Computed values

HSE06 ΔSCF on r²SCAN+rVV10 geometries gives a surface Hf atom (bonded to 4 O and 2 F, and to O of the adsorbate; 3.3 Å below the adsorbate-free surface's top heavy atom) beside intact adsorbed hexafluoroacetylacetone (enol) on amorphous HfO2 with 6.7 F per nm² (coverage 0.84 per nm²) (remark: its lab check passed, but had no case like this; one small patch, and a learned potential made the glass; the surface is metastable, as it has a lower form; a bond of the surface opens; less sure for a transition metal in a compound) an EB(Hf 4f7/2) − EB(substrate Hf 4f7/2) of 0.95 eV.